Relaxed structures from a DFT study of Be on Ga's site next to a vacancy of Sb in GaSb (F-43m)

They can include metastable forms, forms that only their symmetry keeps from distorting, and reference structures, such as a clean host or a free molecule. Many lattices were held, and may come from another functional. Learned potentials proposed many of the starting structures, and made any amorphous part.

A supercell with the defect (1 Be, 31 Ga and 31 Sb atoms, charge +2), relaxed in r2SCAN:
63
Lattice="0.0002 0 -12.2639 12.2651 0 -0.0002 0 -12.2653 0" pbc="T T T"
Sb 1.485 -10.696 -10.767
Sb 10.697 -1.484 -10.766
Sb 7.664 -10.725 -10.739
Sb 4.604 -7.656 -10.722
Sb 10.724 -7.665 -10.739
Sb 1.599 -4.654 -10.744
Sb 7.657 -4.604 -10.722
Sb 4.654 -1.6 -10.744
Ga 3.381 -11.961 -9.503
Ga 11.96 -3.381 -9.503
Ga 0.007 -9.151 -9.192
Ga 6.148 -9.183 -9.208
Ga 9.183 -6.148 -9.208
Ga 9.151 -0.006 -9.192
Ga 3.111 -6.14 -9.132
Ga 6.141 -3.11 -9.131
Sb 10.696 -10.696 -7.715
Sb 1.545 -7.667 -7.654
Sb 7.655 -7.655 -7.656
Sb 7.668 -1.544 -7.654
Sb 4.653 -10.72 -7.598
Sb 10.72 -4.654 -7.598
Sb 4.543 -4.542 -7.591
Ga 3.072 -9.17 -6.125
Ga 9.177 -9.177 -6.108
Ga 0.068 -6.14 -6.086
Ga 6.118 -6.118 -6.136
Ga 9.17 -3.072 -6.125
Ga 6.14 -0.067 -6.086
Ga 11.961 -11.961 -5.821
Be 3.395 -3.395 -5.803
Sb 1.609 -4.543 -4.655
Sb 4.543 -1.607 -4.655
Sb 7.656 -10.741 -4.594
Sb 4.609 -7.661 -4.589
Sb 10.741 -7.655 -4.594
Sb 7.66 -4.609 -4.59
Sb 1.599 -10.72 -4.546
Sb 10.72 -1.6 -4.546
Ga 9.184 -12.254 -3.051
Ga 6.136 -9.196 -3.063
Ga 12.253 -9.184 -3.051
Ga 3.063 -6.119 -3.079
Ga 9.196 -6.135 -3.063
Ga 0.068 -3.11 -3.059
Ga 6.118 -3.062 -3.08
Ga 3.111 -0.066 -3.058
Sb 4.604 -10.74 -1.544
Sb 10.725 -10.726 -1.533
Sb 1.541 -7.656 -1.544
Sb 7.666 -7.665 -1.534
Sb 4.61 -4.61 -1.537
Sb 10.741 -4.603 -1.544
Sb 1.545 -1.544 -1.531
Sb 7.656 -1.542 -1.545
Ga 6.148 -12.254 -0.018
Ga 3.09 -9.176 -0.023
Ga 9.192 -9.193 -0.007
Ga 6.137 -6.136 -0.001
Ga 12.253 -6.149 -0.018
Ga 3.073 -3.073 -0.029
Ga 9.177 -3.089 -0.023
Ga 0.008 -0.007 -0.046

A supercell with the defect (1 Be, 31 Ga and 31 Sb atoms, charge +2), relaxed in HSE06:
63
Lattice="0.0002 0 -12.2639 12.2651 0 -0.0002 0 -12.2653 0" pbc="T T T"
Sb 1.483 -10.691 -10.772
Sb 10.691 -1.482 -10.772
Sb 7.665 -10.725 -10.738
Sb 4.603 -7.654 -10.722
Sb 10.725 -7.666 -10.738
Sb 1.6 -4.656 -10.749
Sb 7.655 -4.603 -10.721
Sb 4.656 -1.602 -10.748
Ga 3.39 -11.95 -9.513
Ga 11.95 -3.389 -9.513
Ga 0.009 -9.152 -9.189
Ga 6.151 -9.181 -9.208
Ga 9.181 -6.151 -9.208
Ga 9.152 -0.008 -9.19
Ga 3.112 -6.137 -9.13
Ga 6.138 -3.112 -9.129
Sb 10.691 -10.691 -7.715
Sb 1.544 -7.664 -7.655
Sb 7.654 -7.654 -7.655
Sb 7.665 -1.543 -7.655
Sb 4.656 -10.715 -7.597
Sb 10.715 -4.656 -7.598
Sb 4.544 -4.544 -7.585
Ga 3.073 -9.167 -6.127
Ga 9.174 -9.174 -6.108
Ga 0.069 -6.138 -6.087
Ga 6.12 -6.12 -6.133
Ga 9.167 -3.073 -6.127
Ga 6.139 -0.068 -6.087
Ga 11.95 -11.951 -5.809
Be 3.402 -3.402 -5.796
Sb 1.614 -4.544 -4.654
Sb 4.543 -1.612 -4.655
Sb 7.656 -10.742 -4.595
Sb 4.61 -7.662 -4.588
Sb 10.742 -7.654 -4.595
Sb 7.661 -4.61 -4.589
Sb 1.601 -10.715 -4.543
Sb 10.715 -1.602 -4.543
Ga 6.137 -9.199 -3.061
Ga 3.065 -6.12 -3.079
Ga 9.198 -6.136 -3.062
Ga 0.069 -3.112 -3.06
Ga 6.119 -3.064 -3.08
Ga 3.112 -0.068 -3.061
Ga 9.182 -12.257 -3.048
Ga 12.256 -9.181 -3.048
Sb 4.603 -10.742 -1.544
Sb 10.725 -10.726 -1.534
Sb 1.543 -7.654 -1.545
Sb 7.666 -7.666 -1.533
Sb 4.61 -4.61 -1.538
Sb 10.742 -4.603 -1.544
Sb 1.543 -1.543 -1.534
Sb 7.654 -1.544 -1.545
Ga 6.151 -12.256 -0.018
Ga 3.09 -9.174 -0.025
Ga 9.193 -9.194 -0.006
Ga 12.254 -6.152 -0.018
Ga 6.137 -6.137 -0.001
Ga 3.072 -3.073 -0.032
Ga 9.174 -3.09 -0.025
Ga 0.008 -0.007 -0.047

A supercell with the defect (1 Be, 31 Ga and 31 Sb atoms, charge +2), relaxed in PBEsol:
63
Lattice="0.0002 0 -12.2639 12.2651 0 -0.0002 0 -12.2653 0" pbc="T T T"
Sb 1.483 -10.688 -10.774
Sb 10.689 -1.481 -10.774
Sb 7.663 -10.723 -10.741
Sb 4.604 -7.653 -10.724
Sb 10.722 -7.665 -10.741
Sb 1.601 -4.661 -10.748
Sb 7.654 -4.604 -10.724
Sb 4.661 -1.603 -10.747
Ga 3.392 -11.948 -9.516
Ga 11.948 -3.39 -9.516
Ga 6.148 -9.182 -9.21
Ga 0.007 -9.149 -9.192
Ga 9.182 -6.149 -9.21
Ga 9.15 -0.005 -9.192
Ga 3.114 -6.141 -9.128
Ga 6.142 -3.114 -9.127
Sb 10.688 -10.688 -7.717
Sb 1.546 -7.668 -7.653
Sb 7.654 -7.654 -7.657
Sb 7.669 -1.545 -7.653
Sb 4.661 -10.716 -7.596
Sb 10.716 -4.661 -7.597
Sb 4.545 -4.545 -7.586
Ga 3.075 -9.17 -6.124
Ga 9.175 -9.174 -6.108
Ga 0.071 -6.141 -6.085
Ga 6.121 -6.121 -6.135
Ga 9.171 -3.075 -6.124
Ga 6.142 -0.069 -6.085
Ga 11.946 -11.947 -5.807
Be 3.406 -3.405 -5.793
Sb 1.613 -4.546 -4.653
Sb 4.544 -1.61 -4.654
Sb 7.655 -10.74 -4.594
Sb 4.61 -7.661 -4.588
Sb 10.739 -7.653 -4.595
Sb 7.659 -4.61 -4.589
Sb 1.602 -10.715 -4.538
Sb 10.716 -1.604 -4.538
Ga 9.183 -12.254 -3.05
Ga 6.137 -9.197 -3.062
Ga 12.253 -9.182 -3.05
Ga 3.064 -6.122 -3.078
Ga 9.196 -6.135 -3.063
Ga 0.072 -3.113 -3.057
Ga 6.12 -3.063 -3.079
Ga 3.113 -0.069 -3.057
Sb 4.604 -10.739 -1.545
Sb 10.722 -10.723 -1.535
Sb 1.541 -7.654 -1.545
Sb 7.664 -7.664 -1.535
Sb 4.61 -4.61 -1.54
Sb 10.739 -4.603 -1.545
Sb 1.546 -1.545 -1.53
Sb 7.653 -1.542 -1.546
Ga 6.148 -12.253 -0.017
Ga 3.09 -9.174 -0.024
Ga 9.191 -9.192 -0.008
Ga 6.136 -6.135 -0.003
Ga 12.251 -6.149 -0.018
Ga 3.075 -3.075 -0.028
Ga 9.175 -3.089 -0.024
Ga 0.007 -0.005 -0.049

A supercell with the defect (1 Be, 31 Ga and 31 Sb atoms, charge +2), relaxed in RPBE:
63
Lattice="0.0002 0 -12.2639 12.2651 0 -0.0002 0 -12.2653 0" pbc="T T T"
Sb 1.478 -10.701 -10.761
Sb 10.703 -1.476 -10.761
Sb 7.659 -10.723 -10.741
Sb 4.603 -7.655 -10.722
Sb 10.722 -7.661 -10.741
Sb 1.61 -4.649 -10.732
Sb 7.656 -4.602 -10.722
Sb 4.65 -1.613 -10.732
Ga 3.34 -12.002 -9.463
Ga 12.002 -3.338 -9.46
Ga 6.138 -9.191 -9.206
Ga 0.004 -9.149 -9.195
Ga 9.191 -6.139 -9.206
Ga 9.15 -0.002 -9.195
Ga 3.116 -6.142 -9.124
Ga 6.144 -3.116 -9.122
Sb 10.702 -10.701 -7.721
Sb 1.545 -7.672 -7.653
Sb 7.651 -7.651 -7.659
Sb 7.674 -1.544 -7.653
Sb 4.649 -10.731 -7.588
Sb 10.731 -4.65 -7.588
Sb 4.518 -4.518 -7.586
Ga 3.077 -9.172 -6.121
Ga 9.18 -9.18 -6.113
Ga 0.074 -6.142 -6.083
Ga 6.107 -6.108 -6.145
Ga 9.172 -3.077 -6.121
Ga 6.143 -0.073 -6.084
Ga 12.002 -12.003 -5.86
Be 3.366 -3.365 -5.832
Sb 1.612 -4.518 -4.681
Sb 4.517 -1.61 -4.682
Sb 7.656 -10.742 -4.596
Sb 4.609 -7.655 -4.59
Sb 10.741 -7.655 -4.596
Sb 7.653 -4.609 -4.59
Sb 1.61 -10.731 -4.55
Sb 10.732 -1.613 -4.55
Ga 9.192 -12.26 -3.061
Ga 6.135 -9.196 -3.064
Ga 12.258 -9.191 -3.061
Ga 3.054 -6.108 -3.092
Ga 9.195 -6.133 -3.064
Ga 0.076 -3.116 -3.055
Ga 6.105 -3.052 -3.094
Ga 3.115 -0.073 -3.056
Sb 4.603 -10.742 -1.542
Sb 10.722 -10.723 -1.54
Sb 1.54 -7.651 -1.548
Sb 7.663 -7.663 -1.536
Sb 4.608 -4.609 -1.546
Sb 10.742 -4.602 -1.543
Sb 1.546 -1.544 -1.526
Sb 7.651 -1.541 -1.549
Ga 6.138 -12.259 -0.008
Ga 3.086 -9.18 -0.018
Ga 9.19 -9.191 -0.009
Ga 6.134 -6.133 -0.004
Ga 12.257 -6.139 -0.008
Ga 3.077 -3.078 -0.027
Ga 9.181 -3.084 -0.018
Ga 0.004 -0.002 -0.049
